## interface of In<sub>0.25</sub>Al<sub>0.4375</sub>Ga<sub>0.3125</sub>N with In<sub>0.125</sub>Al<sub>0.3125</sub>Ga<sub>0.5625</sub>N on a (10−10) GaN substrate
HSE06 + spin-orbit coupling results
computed band gap of In<sub>0.125</sub>Al<sub>0.3125</sub>Ga<sub>0.5625</sub>N: 3.237 eV